Computed values

Formula; Space group; Theory; Result
Ca3PBr3; Pm-3m; PBEsol; "Hill shear modulus 25.83 GPa; E_Hill 63.76 GPa; elastic constant C11 95.11 GPa; elastic constant C12 12.45 GPa"
ordered BiSbSe1.5Te1.5; No. 10; rVV10; "Hill shear modulus 19.77 GPa; E_Hill 50.01 GPa; ν_VRH 0.265"
CaTaIr; No. 129; PET-MAD-S 1.6 (machine-learned potential); "Hill shear modulus 34.16 GPa; E_Hill 90.06 GPa; elastic constant C11 161.7 GPa; elastic constant C12 71.24 GPa; elastic constant C13 47.53 GPa; elastic constant C33 109.6 GPa"
Ru5Pt3Al8; No. 221; PBEsol; "Hill shear modulus 122.5 GPa; E_Hill 310.0 GPa; elastic constant C11 376.6 GPa; elastic constant C12 142.2 GPa; elastic constant C44 126.1 GPa; mixing enthalpy with respect to Pm-3m RuAl and Pm-3m PtAl -129.6 meV/atom"